Computed values

the reaction Cu(P(CH3)3)(Cp)* → Cu(Cp)* + P(CH3)3* on Al/Cu-terminated θ-CuAl2(101) was studied in rev-vdW-DF2, where its Cu-P bond length in the transition state (breaking bond) equals 2.92 Å, its magnitude of the TS imaginary frequency with the slab atoms held fixed equals 74 cm^-1, its net Bader charge of the adsorbate at the transition state equals -0.74 e and its zero-point energy correction to the forward activation energy equals -0.02 eV.